DFT results

unsupported 4-cation-layer slab model of the rutile (P42/mnm) GeO2 (110) surface, 2×1 in-plane cell, uptake of 4 H2O per face per 36 Å²; one-shot HSE06 on r²SCAN+rVV10 orbitals and geometries (remark: not checked against measurements; some molecules are loosely bound and turn easily; sensitive to the arrangement of H; the k-mesh can miss a band edge); two-surface average ionization energy (IE) 7.36 eV; EA (average of both surfaces) 3.23 eV; calculated VBM–CBM gap (counting any surface states) 4.1 eV
gas-phase WOCl2 fragmenting into WCl2 and atomic oxygen; PBE0-D3(BJ)//ωB97X-D3(BJ) (remark: not checked against measurements; a ground state's spin is unsure); BDE at 0 K 7.49 eV
zirconium(III) nitride (space group Fm-3m), freestanding 1.19-nm-thick (111)-oriented thin film, 9 atomic layers, symmetric Zr termination; DFT-r2SCAN (remark: magnetic here, unlike the bulk, perhaps spuriously); relaxed interlayer spacing d_1,2 (layers numbered from the top) 1.292 Å; relaxed interlayer spacing d_2,3 (layers numbered from the top) 1.290 Å; relaxed interlayer spacing d_3,4 (layers numbered from the top) 1.346 Å
the gas-phase dissociative electron attachment e⁻ + RuO(OH)2 → Ru(OH)2 + O⁻; ωB97M-V//ωB97X-D3(BJ) (remark: not checked against measurements; a ground state's spin is unsure); thermodynamic energy threshold E_thr at 0 K 3.01 eV
gas-phase reaction AlF3 + HCl → AlClF2 + HF; r²SCAN-D4//ωB97X-D3(BJ) (remark: the same calculation in ωB97M-V missed its lab check on activation energies; the saddle lies below the separated products); singlet TS enthalpy relative to isolated reactants (T = 298 K) -41.0 kJ/mol
an N vacancy near the interface of Si3N4 on Si(001), 0.2 Å into the amorphous Si3N4 from interface 2, at a site bonded to 3 Si; TASK (remark: one site in one model; the same calculation in HSE06 missed its lab check); trap energy E_T − E_V for the 0/-1 transition, referenced to the Si valence band 0.50 eV
a-InGaZnO (In:Ga:Zn = 1:2:1), O atom (bonded to 1 In and 2 Ga; 2.78 Å from the defect) at interstitial H (charge -1; as H on metal; nearest metals Zn at 1.8 Å, In at 1.9 Å, Zn at 2.8 Å, Ga at 3.0 Å and Zn at 3.2 Å); DFT-r2SCAN (remark: such values missed their lab check; a learned potential made the glass; usually not the lowest form at this charge; includes a lasting rearrangement of the glass); C_Q(¹⁷O) 3.78 MHz; electric-field-gradient (EFG) asymmetry η 0.73
amorphous InGaZnO4 with 6.9 OH per nm², surface O atom (bonded to H and Ga, and to Al of the adsorbate; donating an H bond to O; 0.2 Å below the adsorbate-free surface's top heavy atom) beside intact adsorbed AlEt3, coverage 0.86 per nm²; HSE06 ΔSCF on r²SCAN+rVV10 geometries (remark: its lab check passed, but had no case like this; one small patch, and a learned potential made the glass; the surface is metastable, as it has a lower form; at best metastable, as a reacted form is lower); O 1s core-level binding energy (CLBE, from the surface's pre-adsorption vacuum level, aligned to one measured peak) 537.06 eV; O 1s core-level shift with respect to the substrate line 2.52 eV
gaseous Sn(OH)(Me-amd)⁺, doublet, cation of: (N,N'-dimethylacetamidinato)(hydroxo)tin; ωB97X-D3(BJ); Hirshfeld charge on Sn 0.58 e; Hirshfeld charge of the hydroxo ligand -0.23 e; Hirshfeld charge on the N,N'-dimethylacetamidinato ligand 0.64 e; Hirshfeld ρ_s(Sn) 0.00; Hirshfeld spin population on the hydroxo ligand 0.01; Hirshfeld spin population on the N,N'-dimethylacetamidinato ligand 0.98
the reactant complex of the gas-phase abstraction MoH2Cp2 + OH → MoHCp2 + H2O, doublet; ωB97X-D3(BJ); interatomic distance R(Mo-H) for the bond cleaved during the reaction 1.67 Å; MBO of the Mo–H bond that breaks in the reaction 0.85; distance between the O and H atoms that become bonded in the reaction 2.28 Å; MBO of the O–H bond that forms in the reaction 0.02
reaction Ti(C2H4)CpCl2* → TiCpCl2* + C2H4* on Al-terminated γ-TiAl(110); r²SCAN+rVV10//rev-vdW-DF2 (remark: this method puts whole depositions too far uphill; the energy of spin polarization is rev-vdW-DF2's; the slab's lower magnetic state isn't used); energy change of the surface reaction, each species adsorbed on its own -0.57 eV
two-atom system of uncharged Sc and Kr in free space, lowest state found, V(r)/(Z_1Z_2e²/4πε_0r); scalar-relativistic r²SCAN (remark: not checked against measurements); φ(r = 0.25 Å) 0.188; φ(r = 0.3 Å) 0.147; φ(r = 0.35 Å) 0.119; φ(r = 0.4 Å) 0.0960; φ(r = 0.45 Å) 0.0759; φ(r = 0.5 Å) 0.0612
bare Cu(111), pentakis(dimethylamido)tantalum adsorbed on a full inhibitor layer of acetylacetone (enol) (bound by Hacac → C5H7O2* + ½ H2; 2.7 per nm²), less one molecule per cell,, 1.48 nm² cell; transition-state theory on rev-vdW-DF2//r²SCAN+rVV10 (remark: not checked against measurements; with estimated vibrations); activation energy for molecular desorption from the Arrhenius equation at 250 °C 0.70 eV; log10[k_des,mol (s⁻¹)] at 150 °C 11.3; log10[k_des,mol (s⁻¹)] at 250 °C 12.9
Cu on Mo's site in amorphous MoN, mean over sites; PBEsol on r²SCAN geometries (remark: not checked against measurements; a learned potential made the glass; other atoms move most in some hops; sites were chosen for an easy hop of the host's atom); vacancy exchange barrier with a neighboring Mo vacancy 0.38 eV
H(ads) on the Sc-terminated (010) face of ScSi, axes c < a < b, 1.7 H atoms/nm², most stable site; rev-vdW-DF2 (remark: this method missed its lab check on pure metals); chemisorption energy of hydrogen (reference: 0.5 H2 gas, exothermic negative) -0.34 eV
4H-carborundum, point defect Zn_Si, 4H polytype, charge -1, spin 1/2, on the hexagonal site of Si, about Cs symmetry, nucleus: Si with 4 C at 1.85 to 1.89 Å, 1.85 Å from the atom with the most spin; PBEsol on HSE06 geometries (remark: a mean over unlike nuclei or directions); Voronoi atomic spin population ρ 0.006 electrons
amorphous SiCN:H with a hydrogen content of 39 at.% (simulation cell Si36N22C28H54), one Kr atom, at the TS, bottleneck of one cell, d(center–nearest atom) = 2 Å in the unperturbed host, guest–host d_min = 2.26 Å for Kr···H; r²SCAN+rVV10 (remark: the glass is a bond-switching model); harmonic vibrational frequency of the guest's highest mode with the glass atoms frozen 150 cm-1; 2nd highest harmonic frequency from the guest-only partial Hessian 100 cm-1
aqueous conversion of [Cu(H2PO4)(H2O)3] (roughly tetrahedral, singlet, ligand bound by 1 phosphoryl O, protonated at phosphoryl O ×2) to [Cu(H2PO4)(H2O)2] (T-shaped, singlet, ligand bound by 1 phosphoryl O, protonated at phosphoryl O ×2), balanced by liquid water; ligand, in any protonation state: phosphate; LC-ωPBE-D3(BJ)/SMD//B3LYP-D4 with no outer waters (remark: not checked against measurements); ΔG⦵ at 25 °C -16.6 kJ/mol
Si-terminated C54 TiSi2(111) with a flat, clean surface, cut with its top layer 0.33 Å above the next (Ti) layer, primitive surface cell, with a the shortest axis and c the longest; r²SCAN + Boltzmann transport (remark: this method missed its lab check on pure metals); fraction of drift momentum lost in surface scattering, 1 - p (0 if specular) 0.478; surface-scattering contribution to the resistivity–thickness product per surface, thick-film limit, averaged over current directions 11.65 μΩ cm nm; resistivity increase due to surface scattering times film thickness, per surface, for thick films carrying current along [1-10] 12.11 μΩ cm nm; added resistivity times thickness per surface of a thick film (current perpendicular to [1-10]) 11.19 μΩ cm nm; drift-momentum loss fraction 1 − p on electron scattering, as calculated before relaxation (specular = 0) 0.489; Δρ·d per surface, thick-film limit, p = 0 24.38 μΩ cm nm
a-Si2N2O, reaction Si-N + HBr → Si-Br + H-N of one molecule with one Si-N bond, one representative 1.76 Å bond, attacked Si coordinated by 1 O and 3 N, leaving N by 3 Si at 134° and 139° to that bond; PBE0-D3(BJ) on r²SCAN+rVV10 geometries (remark: a learned potential made the glass); calculated Γ-point band gap of the cell before the molecule is introduced 5.91 eV
tetragonal P42/nmc ZrO2 with Er substituting 6.25% of the cation sites and charge-compensating vacancies on 1.56% of the O sites, on a (111) polar-phase template at +2% epitaxial strain, in its own energetically favored orientation, one Zr30Er2O63 quasirandom configuration; r²SCAN+rVV10 (remark: the tetragonal cell is distorted, and is tetragonal only on average); cell volume per cation 34.45 Å3; mean in-plane stress (tensile positive) 3.4 GPa
hydroxylated monoclinic HfO2(-111) surface (2.3 terminal OH/nm², 2.3 bridging OH/nm²), F atom (bonded to C; F-C 1.36 Å; one of 4 alike) of intact adsorbed hexafluorobutadiene, surface concentration Γ = 0.76 nm⁻²; PBEsol ΔSCF on r²SCAN+rVV10 geometries (remark: its lab check passed, but had no case like this; a bond of the surface opens); F 1s core-level binding energy (CLBE, from the surface's pre-adsorption vacuum level, aligned to one measured peak) 691.64 eV
tantalum(IV) carbide (space group Fm-3m), vacancy-mediated migration of ruthenium, replacing carbon, with a carbon-site vacancy as its partner; DFT-r2SCAN (remark: this method missed its lab check); E_a for diffusion at constant c_v 2.69 eV
slab model of the monoclinic Hf0.5Zr0.5O2 (110) surface (P21/c, free-standing, 5 cation layers), bare, with alternating planes of hafnium and zirconium; r²SCAN+rVV10 (remark: not checked against measurements); average bond length of 2-fold coordinated O at the surface with the higher vacuum level 2.01 Å; average partial charge (Bader) of O with cation coordination number 2 at the higher-vacuum-level termination -1.25 e; average bond length of 3-fold coordinated O at the surface with the higher vacuum level 2.18 Å; average partial charge (Bader) of O with cation coordination number 3 at the higher-vacuum-level termination -1.34 e